r²SCAN+U gives BiTiWO₆ (C2, no. 5) a mean Bader basin volume (Bi) of 17.8 Å³, a mean Bader basin volume (Ti) of 6.8 Å³, a mean Bader basin volume (W) of 9.8 Å³ and a mean Bader basin volume (O) of 13.7 Å³.

r²SCAN+rVV10 predicts that Cs₂Bi₂ZnSe₅ (Pnma, no. 62) has a mean Bader basin volume (Cs) of 38.7 Å³, a mean Bader basin volume (Bi) of 24.0 Å³, a mean Bader basin volume (Zn) of 14.6 Å³ and a mean Bader basin volume (Se) of 36.6 Å³.

r²SCAN+rVV10 gives Rb₃Ag₄Cl₉ (R-3m, no. 166) (remark: metallic, and in good metals electrons carry most of the heat) a bulk over shear modulus of 3.67, a longitudinal sound speed of 3.37 km/s, a transverse sound speed of 1.51 km/s, a mean sound speed of 1.70 km/s, a Debye temperature of 170 K and a minimum lattice thermal conductivity of 0.40 W/(m K).

r2SCAN gives Rb₃Y₂(BO₃)₃ (Pna2₁, no. 33) a calculated band gap of 4.9 eV.

r2SCAN gives PdTeSe (P21/m) a volume of 23 Å³ per atom.

r2SCAN predicts that RaAuF₆ (P-1, no. 2) has a nearest neighbours (Au–F) of 1.94 Å and a nearest neighbours (Ra–F) of 2.78 Å.

r2SCAN gives CaPdZn (C2/m) a nearest neighbours (Pd–Zn) of 2.55 Å and a nearest neighbours (Ca–Pd) of 3.03 Å.

r2SCAN predicts that SrAuF4 (I4/mcm) has a mean spins with what they induce (Au) of 1 μB.

r2SCAN gives BaHf₁₅O₃₁ (P1, no. 1) an electron density of states mass of 6.6 m_e, an effective density of conduction states at 300 K of 4.3e+20 per cm³, a distance to the next conduction band of 0.72 eV, a hole mass of 5.4 m_e, a hole density of states mass of 5.7 m_e and an effective density of valence states at 300 K of 3.4e+20 per cm³.

r2SCAN predicts that Ni₂PdP (Cmcm, no. 63) has a unscreened plasma energy of free electrons of 4.33 eV, a least unscreened plasma energy over polarisations of 3.57 eV, a lowest plasmon of 20.68 eV, a plasmonic quality −ε1/ε2 at 633 nm of 0.25, a sunlight absorbed by an opaque piece of 42 % and a daylight through a 10 nm film of 31 %.

r2SCAN gives LaMg₂Sn (P4/mmm, no. 123) a states at Fermi level with spin-orbit coupling of 0.42 per eV per atom.

r²SCAN+U+rVV10 predicts that Cs₂WBr₂Cl₄ (I4/mmm, no. 139) has a sizes of spin moments (with spin-orbit coupling, W) of 1.22 μB.